{"formula": "Ca₄PtO₆", "sg": "#167", "case": "(112̄0) face, outermost layer Ca₂O₂, subsurface Ca", "xc": "DFT (r2SCAN)", "surface energy γ [J/m²]": 0.99}
{"formula": "LiSr₃RuO₆", "sg": "#167", "case": "(112̄0) face, outermost layer 2 Sr, subsurface 2 O", "xc": "DFT (r2SCAN)", "surface energy γ [J/m²]": 1.09}
{"formula": "orthorhombic BiVO₄", "case": "(001) face, outermost layer O, subsurface O and BiV", "xc": "DFT (r2SCAN)", "surface energy γ [J/m²]": 0.50}
{"formula": "TmNi₄In", "sg": "#216", "case": "(110) face, outermost layer a half layer of Ni, subsurface TmNi₂In", "xc": "DFT (r2SCAN)", "surface energy γ [J/m²]": 1.84}
{"formula": "Ba₄IrO₆", "sg": "#167", "case": "(101̄1) face, outermost layer a half layer of O, subsurface a half layer of Ir, a half layer of O and Ba", "xc": "DFT (r2SCAN)", "surface energy γ [J/m²]": 0.99}
{"formula": "YAlCO", "sg": "P63mc", "case": "(11-20) surface, ending in YAlCO over YAlCO", "xc": "DFT (r2SCAN)", "surface energy γ [J/m²]": 1.75}
{"formula": "Ca₃Ge₂P₄", "sg": "#14", "case": "(101̄) face, outermost layer Ge, subsurface GeP", "xc": "DFT (r2SCAN)", "surface energy γ [J/m²]": 0.59}
{"formula": "Sr₃NiInO₆", "sg": "#15", "case": "(010) face, outermost layer 2 Sr, subsurface 2 O", "xc": "r2SCAN+U", "surface energy γ [J/m²]": 0.97}
{"formula": "TiO(SO₄)·H₂O", "sg": "#19", "case": "(010) face, outermost layer O, subsurface Ti, O, O, O, OSH₂, O, O, OSH₂, O, O, O, Ti, O, O, Ti, O, O, O and OSH₂", "xc": "DFT (r2SCAN)", "surface energy γ [J/m²]": 0.49}
{"formula": "Y₂Ge₃", "sg": "#71", "case": "(010) face, outermost layer Ge, subsurface Y₂Ge", "xc": "DFT (r2SCAN)", "surface energy γ [J/m²]": 0.86}
{"formula": "C₁₀H₁₈O₄Sn₂", "sg": "#2", "case": "(011̄) face, outermost layer H, subsurface 2 H (out of 3 H), C, a half layer of H, Sn, HC, H (out of 3 H), C, H, 2 H and H", "xc": "r2SCAN+rVV10", "surface energy γ [J/m²]": 0.23}
{"formula": "GdCuO₂", "sg": "#194", "case": "(101̄0) face, outermost layer CuO₂, subsurface 2 Gd", "xc": "DFT (r2SCAN)", "surface energy γ [J/m²]": 0.81}
{"formula": "CsBC₃BrF₉", "sg": "#198", "case": "(100) face, outermost layer F, subsurface 2 F, F and CF", "xc": "DFT (r2SCAN)", "surface energy γ [J/m²]": 0.06}
{"formula": "Sc₂SbSe", "sg": "#62", "case": "(101) face, outermost layer Se, subsurface Sc", "xc": "DFT (r2SCAN)", "surface energy γ [J/m²]": 0.81}
{"formula": "BaAl₂Si₂", "sg": "#139", "case": "(001) face, outermost layer a half layer of Ba, subsurface Si", "xc": "DFT (r2SCAN)", "surface energy γ [J/m²]": 0.57}
{"formula": "Y₂Mo₂C₃", "sg": "#12", "case": "(100) face, outermost layer a half layer of C, subsurface Y", "xc": "DFT (r2SCAN)", "surface energy γ [J/m²]": 2.34}
{"formula": "C₂₂H₁₈CuN₁₀O₁₄S₄", "sg": "#2", "case": "(101̄) face, outermost layer 2 H (out of OH₂), subsurface S, C, O (out of OH₂) and C", "xc": "r2SCAN+rVV10", "surface energy γ [J/m²]": 0.13}
{"formula": "(H3O)CdCl3", "sg": "Pnma", "case": "(101) surface, ending in Cl over 2 Cl", "xc": "r2SCAN+rVV10", "surface energy γ [J/m²]": 0.26}
{"formula": "V2Se", "sg": "C2/m", "case": "(201) surface, ending in Se over V and V", "xc": "DFT (r2SCAN)", "surface energy γ [J/m²]": 1.08}
{"formula": "Sc₃SiS₂", "sg": "#71", "case": "(103) face, outermost layer Sc₃SiS₂, subsurface Sc₃SiS₂", "xc": "DFT (r2SCAN)", "surface energy γ [J/m²]": 0.74}
{"formula": "AgCSO₃F₃", "sg": "#148", "case": "(101̄1) face, outermost layer F, subsurface O (out of AgO), F, C (out of CF), S, O, F (out of CF), O, Ag (out of AgO) and F", "xc": "r2SCAN+rVV10", "surface energy γ [J/m²]": 0.32}
{"formula": "ZrIn₃", "sg": "#139", "case": "(101) face, outermost layer a half layer of In, subsurface In and Zr", "xc": "DFT (r2SCAN)", "surface energy γ [J/m²]": 1.08}
{"formula": "Mg₂NiO₃", "sg": "#12", "case": "(131) face, outermost layer Mg₂NiO₃, subsurface Mg₂NiO₃", "xc": "r2SCAN+U", "surface energy γ [J/m²]": 1.11}
{"formula": "Ni2Ge", "sg": "Pnma", "case": "(001) surface, ending in Ni over Ge", "xc": "DFT (r2SCAN)", "surface energy γ [J/m²]": 1.78}
{"formula": "CaMn(BO₃)₂", "sg": "#148", "case": "(101̄1) face, outermost layer O, subsurface a half layer of Ca and B", "xc": "r2SCAN+U", "surface energy γ [J/m²]": 1.15}
{"formula": "MoSbOF₉", "sg": "#14", "case": "(101̄) face, outermost layer O, subsurface F, F (out of SbF₂), Mo, 2 F, F, F, F, F, O, SbF (out of SbF₂), F, SbF₂ and Mo", "xc": "r2SCAN+rVV10", "surface energy γ [J/m²]": 0.19}
{"formula": "NbBe2", "sg": "Fd-3m", "case": "(100) surface, ending in half a plane of Nb over 2 Be", "xc": "DFT (r2SCAN)", "surface energy γ [J/m²]": 2.56}
{"formula": "Cu₂MgSiSe₂S₂", "sg": "#5", "case": "(001) face, outermost layer a half layer of Mg, subsurface Se", "xc": "DFT (r2SCAN)", "surface energy γ [J/m²]": 0.56}
{"formula": "Ba3Lu4O9", "sg": "R32", "case": "(10-11) surface, ending in 2 O over Ba", "xc": "DFT (r2SCAN)", "surface energy γ [J/m²]": 1.38}
{"formula": "TiRhIrZn", "sg": "#216", "case": "(110) face, outermost layer TiRhIrZn, subsurface TiRhIrZn", "xc": "DFT (r2SCAN)", "surface energy γ [J/m²]": 2.38}
{"formula": "CaLa5Te6", "sg": "C2/m", "case": "(001) surface, ending in half a plane of CaLa2 over 3 Te", "xc": "r2SCAN+rVV10", "surface energy γ [J/m²]": 1.08}
{"formula": "olivine Mg₂GeO₄", "case": "(010) face, outermost layer a half layer of Mg, subsurface O", "xc": "DFT (r2SCAN)", "surface energy γ [J/m²]": 1.52}